Task: estimate the WC result for RbSnTe2F in P2_1/m.
Answer: V/N 30.6 Å³ per atom

Task: estimate the r2SCAN result for Ti3Co6NiPt2 in C2/m (remark: doubtful).
Answer: net spin moment 0.46 μB per atom

Task: estimate the HISS result for PbZn4S2Se3 in R3m.
Answer: theoretical energy band gap 1.39 eV

Q: What does r2SCAN+SOC give for Ti2AgPdGa2 in P-6m2 (at 12 GPa)?
A: The density of states within about 0.2 eV of the Fermi energy is 0.653 states/eV per atom.